Computed values

Compound & Symmetry & Method & Result & observed \\
\hline
Hf2AlC & R3m, rhombohedral & r2SCAN & mass per unit volume 9.926 g/cm^3; mean NN distance 2.443 Å; lattice parameter a 3.254 Å; lattice constant c 21.67 Å; average distance from the Hf site to its 3 nearest neighbors 2.257 Å & Hf2AlC (P63/mmc): density 9.94 g/cm³ (theoretical density from lattice parameters) \\
MgCd5Se6 & C222, orthorhombic & r2SCAN & mass per unit volume 5.166 g/cm^3; mean NN distance 2.622 Å; lattice parameter a 6.103 Å; unit-cell parameter b 18.30 Å; lattice constant c 6.102 Å; average distance from the Se site to its 4 nearest neighbors 2.642 Å & - \\